{"formula": "Ag2ScSn3Se6", "sg": "C2/m", "xc": "r2SCAN", "unscreened plasma energy of the conduction electrons [eV]": 2.35, "minimum unscreened plasma energy over polarizations [eV]": 2.11, "ħω of the lowest plasmon [eV]": 15.80, "solar absorptance at zero transmittance [%]": 61, "daylight transmission at 10 nm thickness [%]": 30, "width of the hyperbolic frequency range [eV]": 0.00}
{"formula": "Y3Mg3PdCu2", "sg": "P-62m", "xc": "r2SCAN", "unscreened plasma energy of the conduction electrons [eV]": 3.65, "minimum unscreened plasma energy over polarizations [eV]": 3.11, "ħω of the lowest plasmon [eV]": 11.66, "quasi-static Q_LSPR (−ε1/ε2) at 633 nm": 0.57, "solar absorptance at zero transmittance [%]": 35, "daylight transmission at 10 nm thickness [%]": 35}
{"formula": "Ca3Pd9B2As", "sg": "P-3m1", "xc": "r2SCAN", "unscreened plasma energy of the conduction electrons [eV]": 2.06, "minimum unscreened plasma energy over polarizations [eV]": 1.89, "ħω of the lowest plasmon [eV]": 11.17, "quasi-static Q_LSPR (−ε1/ε2) at 633 nm": 0.09, "solar absorptance at zero transmittance [%]": 43, "daylight transmission at 10 nm thickness [%]": 30}
{"formula": "Pt5AuZn4", "sg": "P4/mmm", "xc": "r2SCAN", "unscreened plasma energy of the conduction electrons [eV]": 7.09, "minimum unscreened plasma energy over polarizations [eV]": 6.93, "quasi-static Q_LSPR (−ε1/ε2) at 633 nm": 0.42, "solar absorptance at zero transmittance [%]": 33, "daylight transmission at 10 nm thickness [%]": 28, "width of the hyperbolic frequency range [eV]": 0.00}
{"formula": "YAg3Ga3", "sg": "P2_1/m", "xc": "r2SCAN", "unscreened plasma energy of the conduction electrons [eV]": 3.79, "minimum unscreened plasma energy over polarizations [eV]": 2.92, "ħω of the lowest plasmon [eV]": 12.76, "quasi-static Q_LSPR (−ε1/ε2) at 633 nm": 0.20, "solar absorptance at zero transmittance [%]": 34, "daylight transmission at 10 nm thickness [%]": 16}
{"formula": "Mg4Zn3", "sg": "P6/mmm", "xc": "r2SCAN", "unscreened plasma energy of the conduction electrons [eV]": 6.72, "ħω of the lowest plasmon [eV]": 11.67, "quasi-static Q_LSPR (−ε1/ε2) at 633 nm": 1.5, "solar absorptance at zero transmittance [%]": 16, "daylight transmission at 10 nm thickness [%]": 15, "width of the hyperbolic frequency range [eV]": 0.00}
{"formula": "As3Se2", "sg": "R-3m", "xc": "r²SCAN+rVV10", "unscreened plasma energy of the conduction electrons [eV]": 3.86, "minimum unscreened plasma energy over polarizations [eV]": 3.24, "ħω of the lowest plasmon [eV]": 8.63, "solar absorptance at zero transmittance [%]": 54, "daylight transmission at 10 nm thickness [%]": 25, "width of the hyperbolic frequency range [eV]": 0.00}
{"formula": "K3La2ThS6", "sg": "C2/m", "xc": "r²SCAN+rVV10", "unscreened plasma energy of the conduction electrons [eV]": 1.82, "minimum unscreened plasma energy over polarizations [eV]": 1.54, "ħω of the lowest plasmon [eV]": 0.83, "transparency bandwidth above the plasmon resonance [eV]": 0.13, "solar absorptance at zero transmittance [%]": 84, "daylight transmission at 10 nm thickness [%]": 89}
{"formula": "Pt7Sn3", "sg": "C2/m", "xc": "r2SCAN", "unscreened plasma energy of the conduction electrons [eV]": 2.46, "minimum unscreened plasma energy over polarizations [eV]": 2.13, "ħω of the lowest plasmon [eV]": 18.40, "solar absorptance at zero transmittance [%]": 41, "daylight transmission at 10 nm thickness [%]": 15, "width of the hyperbolic frequency range [eV]": 0.00}
{"formula": "Y4Al5Si2", "sg": "P2/m", "xc": "r2SCAN", "unscreened plasma energy of the conduction electrons [eV]": 3.31, "minimum unscreened plasma energy over polarizations [eV]": 2.80, "ħω of the lowest plasmon [eV]": 14.37, "quasi-static Q_LSPR (−ε1/ε2) at 633 nm": 0.03, "solar absorptance at zero transmittance [%]": 44, "daylight transmission at 10 nm thickness [%]": 25}
{"formula": "Y6ZnGa2", "sg": "Immm", "xc": "r2SCAN", "unscreened plasma energy of the conduction electrons [eV]": 1.44, "minimum unscreened plasma energy over polarizations [eV]": 1.29, "ħω of the lowest plasmon [eV]": 12.88, "quasi-static Q_LSPR (−ε1/ε2) at 633 nm": 0.03, "solar absorptance at zero transmittance [%]": 46, "daylight transmission at 10 nm thickness [%]": 31}
{"formula": "Ti4ON3", "sg": "Pm-3m", "xc": "r2SCAN", "unscreened plasma energy of the conduction electrons [eV]": 7.65, "ħω of the lowest plasmon [eV]": 3.18, "transparency bandwidth above the plasmon resonance [eV]": 0.00, "quasi-static Q_LSPR (−ε1/ε2) at 633 nm": 3.6, "solar absorptance at zero transmittance [%]": 18, "daylight transmission at 10 nm thickness [%]": 60}
{"formula": "Ti2WZn", "sg": "P4/mmm", "xc": "r2SCAN", "unscreened plasma energy of the conduction electrons [eV]": 4.54, "minimum unscreened plasma energy over polarizations [eV]": 3.90, "ħω of the lowest plasmon [eV]": 6.27, "solar absorptance at zero transmittance [%]": 40, "daylight transmission at 10 nm thickness [%]": 15, "width of the hyperbolic frequency range [eV]": 0.00}
{"formula": "TiNiPdAu", "sg": "I-4m2", "xc": "r2SCAN", "unscreened plasma energy of the conduction electrons [eV]": 4.12, "minimum unscreened plasma energy over polarizations [eV]": 3.96, "ħω of the lowest plasmon [eV]": 10.78, "interband threshold energy Eib [eV]": 0.42, "solar absorptance at zero transmittance [%]": 42, "daylight transmission at 10 nm thickness [%]": 13}
{"formula": "Rh2CuIn", "sg": "P4/mmm", "xc": "r2SCAN", "unscreened plasma energy of the conduction electrons [eV]": 5.33, "minimum unscreened plasma energy over polarizations [eV]": 4.74, "quasi-static Q_LSPR (−ε1/ε2) at 633 nm": 0.09, "solar absorptance at zero transmittance [%]": 39, "daylight transmission at 10 nm thickness [%]": 24, "width of the hyperbolic frequency range [eV]": 0.00}
{"formula": "Cu5Al2", "sg": "Cccm", "xc": "r2SCAN", "unscreened plasma energy of the conduction electrons [eV]": 7.83, "minimum unscreened plasma energy over polarizations [eV]": 7.20, "ħω of the lowest plasmon [eV]": 15.45, "quasi-static Q_LSPR (−ε1/ε2) at 633 nm": 1.6, "solar absorptance at zero transmittance [%]": 20, "daylight transmission at 10 nm thickness [%]": 42}
{"formula": "Ti8C3As2N3", "sg": "P-3m1", "xc": "r2SCAN", "unscreened plasma energy of the conduction electrons [eV]": 2.69, "minimum unscreened plasma energy over polarizations [eV]": 2.64, "ħω of the lowest plasmon [eV]": 17.07, "quasi-static Q_LSPR (−ε1/ε2) at 633 nm": 0.30, "solar absorptance at zero transmittance [%]": 41, "daylight transmission at 10 nm thickness [%]": 31}
{"formula": "Fe5Rh3", "sg": "Cmmm", "xc": "r2SCAN", "unscreened plasma energy of the conduction electrons [eV]": 4.83, "ħω of the lowest plasmon [eV]": 8.65, "solar absorptance at zero transmittance [%]": 40, "daylight transmission at 10 nm thickness [%]": 18, "width of the hyperbolic frequency range [eV]": 0.00, "interband ε2 averaged over 800–2500 nm": 40}
{"formula": "Mg6InBi", "sg": "P4/mmm", "xc": "r2SCAN", "unscreened plasma energy of the conduction electrons [eV]": 6.70, "minimum unscreened plasma energy over polarizations [eV]": 6.43, "ħω of the lowest plasmon [eV]": 11.80, "quasi-static Q_LSPR (−ε1/ε2) at 633 nm": 0.56, "solar absorptance at zero transmittance [%]": 25, "daylight transmission at 10 nm thickness [%]": 14}
{"formula": "BaCu6Sn2", "sg": "P4/mmm", "xc": "r2SCAN", "unscreened plasma energy of the conduction electrons [eV]": 4.92, "minimum unscreened plasma energy over polarizations [eV]": 4.77, "ħω of the lowest plasmon [eV]": 12.14, "quasi-static Q_LSPR (−ε1/ε2) at 633 nm": 0.62, "solar absorptance at zero transmittance [%]": 35, "daylight transmission at 10 nm thickness [%]": 30}
{"formula": "CaTa2Rh3", "sg": "P4/mmm", "xc": "r2SCAN", "unscreened plasma energy of the conduction electrons [eV]": 3.65, "minimum unscreened plasma energy over polarizations [eV]": 1.79, "ħω of the lowest plasmon [eV]": 12.14, "solar absorptance at zero transmittance [%]": 45, "daylight transmission at 10 nm thickness [%]": 27, "width of the hyperbolic frequency range [eV]": 0.00}
{"formula": "NbAg2Au8", "sg": "C2/m", "xc": "r2SCAN", "unscreened plasma energy of the conduction electrons [eV]": 2.77, "minimum unscreened plasma energy over polarizations [eV]": 2.16, "solar absorptance at zero transmittance [%]": 37, "daylight transmission at 10 nm thickness [%]": 12, "width of the hyperbolic frequency range [eV]": 0.00, "interband ε2 averaged over 800–2500 nm": 43}
{"formula": "USb", "sg": "R-3m", "xc": "r²SCAN+rVV10", "unscreened plasma energy of the conduction electrons [eV]": 2.23, "minimum unscreened plasma energy over polarizations [eV]": 2.00, "ħω of the lowest plasmon [eV]": 10.98, "solar absorptance at zero transmittance [%]": 60, "daylight transmission at 10 nm thickness [%]": 39, "width of the hyperbolic frequency range [eV]": 0.00}
{"formula": "Y2PtB10", "sg": "Pbam", "xc": "r2SCAN", "unscreened plasma energy of the conduction electrons [eV]": 3.39, "minimum unscreened plasma energy over polarizations [eV]": 2.75, "ħω of the lowest plasmon [eV]": 19.23, "solar absorptance at zero transmittance [%]": 54, "daylight transmission at 10 nm thickness [%]": 36, "width of the hyperbolic frequency range [eV]": 0.00}